r2SCAN+rVV10 on rescaled rev-vdW-DF2 geometries predicts that Ga in place of one Ni atom 4.0 Å below the Ni/Si-terminated NiSi(111) surface (axes b < a < c) (remark: the same calculation in rev-vdW-DF2 missed its lab check on pure metals) has a substitution energy (Ga taken from gaseous GaH3 minus 3/2 H2, Ni returned to ferromagnetic solid Ni) of 0.88 eV.

rev-vdW-DF2 predicts that W in place of one Si atom 0.6 Å below the Si-terminated hexagonal MoSi2(10-11) surface (remark: this method missed its lab check on pure metals) has a substitution energy (W taken from solid W, Si returned to solid Si) of 2.18 eV and a segregation energy (from the like site 4.5 Å deep, negative if this site is favored) of -0.28 eV.

RPBE on rescaled rev-vdW-DF2 geometries predicts that the O_Pt defect 4.6 Å below the Pt(111) surface (O relaxes off the site) (remark: the same calculation in rev-vdW-DF2 missed its lab check on pure metals) has a substitution energy (O taken from gaseous H2O minus H2, Pt returned to solid Pt) of 3.60 eV.

BEEF-vdW on rescaled rev-vdW-DF2 geometries predicts that the Pt_Mo defect 4.6 Å below the Mo(100) surface (remark: the same calculation in rev-vdW-DF2 missed its lab check on pure metals) has a substitution energy (Pt taken from solid Pt, Mo returned to solid Mo) of 0.23 eV.

BEEF-vdW on rescaled rev-vdW-DF2 geometries predicts that the I_Ru defect 2.1 Å below the Ru(0001) surface (remark: the same calculation in rev-vdW-DF2 missed its lab check on pure metals) has a substitution energy (I taken from gaseous HI minus ½ H2, Ru returned to solid Ru) of 3.70 eV and a segregation energy (from the like site 4.2 Å deep, negative if this site is favored) of 0.05 eV.

RPBE on rescaled rev-vdW-DF2 geometries gives C in place of one Rh atom in the top plane of the Rh(110) surface (C relaxes off the site) (remark: the same calculation in rev-vdW-DF2 missed its lab check on pure metals) a substitution energy (C taken from gaseous CH4 minus 2 H2, Rh returned to solid Rh) of 2.08 eV and a segregation energy (from the like site 5.2 Å deep, negative if this site is favored) of -1.34 eV.

r2SCAN+rVV10 on rescaled rev-vdW-DF2 geometries gives a single Br_Al defect 1.1 Å beneath the Al-terminated Al₃Ta(110) surface (Br relaxes off the site) (remark: the same calculation in rev-vdW-DF2 missed its lab check on pure metals; metastable, as the impurity lies lower away from the site) a substitution energy (Br taken from gaseous HBr minus ½ H2, Al returned to solid Al) of 2.09 eV and a segregation energy (from the like site 4.0 Å deep, negative if this site is favored) of -2.24 eV.

RPBE on rescaled rev-vdW-DF2 geometries gives the Sb_Si defect 0.6 Å beneath the Co/Si-terminated (100) surface of CoSi (Sb relaxes off the site) (remark: the same calculation in rev-vdW-DF2 missed its lab check on pure metals; the clean slab may be magnetic) a substitution energy (Sb taken from gaseous SbH3 minus 3/2 H2, Si returned to solid Si) of -0.31 eV.